Computed values

Compound  Functional  Entropy change from separated reactants to the transition state on the singlet potential energy surface at 298 K and 1 bar [J/(mol K)]  Zero-point energy correction to the activation enthalpy from separated reactants (singlet pathway) [kJ/mol]
addition channel of the gas-phase MoOF4 + CH3OH reaction leading to Mo(CH3O)(OH)F4  ωB97X-D3(BJ) (ωB97X-V for some structures)  -159.8  -5.3